DFT results

Q: What does DFT-r2SCAN give for NaGdS₂ (space group R-3m, rhombohedral)?
A: The G-modulus is 31.7 GPa and the Young's modulus is 78 GPa.

Task: estimate the r2SCAN+rVV10 result for RbNaTiO₃ (space group C2/c, monoclinic).
Answer: G-modulus 23 GPa and Young's modulus 62 GPa

Q: What does DFT-r2SCAN give for LaCoPtAl₅ (space group Imm2, orthorhombic)?
A: The G-modulus is 59 GPa and the Young's modulus is 148 GPa.

Task: estimate the r2SCAN+rVV10 result for NbReO₆ (space group P-1, triclinic).
Answer: G-modulus 46.3 GPa and Young's modulus 114 GPa

Q: What does DFT-r2SCAN give for MgCu₂Be₃ (space group P6/mmm, hexagonal)?
A: The G-modulus is 80 GPa and the Young's modulus is 194 GPa.

Q: What does DFT-PBE give for Tm₅Ag₁₂In₃ (space group R-3m, rhombohedral)?
A: The G-modulus is 16.7 GPa and the Young's modulus is 47 GPa.

Q: What does DFT-r2SCAN give for Au3In2Sn4 (space group Imm2)?
A: The G-modulus is 13.1 GPa and the Young's modulus is 37.2 GPa.

Q: What does DFT-r2SCAN give for BaAl₂Si₂ (space group P-3m1, trigonal)?
A: The G-modulus is 39 GPa and the Young's modulus is 96 GPa.

Q: What does r2SCAN+U give for Co2VO4 (space group P41)?
A: The G-modulus is 62 GPa and the Young's modulus is 167 GPa.

Task: estimate the DFT-r2SCAN result for GdMnAu₂ (space group R-3m, rhombohedral).
Answer: G-modulus 32 GPa and Young's modulus 87 GPa

Q: What does DFT-r2SCAN give for RhIrSb₂ (space group P2₁/m, monoclinic) (spin polarization neglected)?
A: The G-modulus is 64 GPa and the Young's modulus is 167 GPa.

Task: estimate the DFT-r2SCAN result for Si (space group P6₁22, hexagonal).
Answer: G-modulus 50.4 GPa and Young's modulus 127 GPa
When Si (Fd-3m) is measured, the shear modulus is 64.1 GPa. When Si (phase not stated) is measured, the Young's modulus is 160 GPa (membrane material).

Q: What does DFT-r2SCAN give for Be₃SiB₂ (space group P-4m2, tetragonal)?
A: The G-modulus is 194.5 GPa and the Young's modulus is 419 GPa.

Q: What does DFT-r2SCAN give for NaReO₃ (space group R-3c, rhombohedral)?
A: The G-modulus is 89 GPa and the Young's modulus is 225 GPa.

Q: What does DFT-r2SCAN give for Na₂MnGeS₄ (space group I-4, tetragonal)?
A: The G-modulus is 8 GPa and the Young's modulus is 23 GPa.

Q: What does DFT-r2SCAN give for M'-GdTaO₄?
A: The G-modulus is 74 GPa and the Young's modulus is 193 GPa.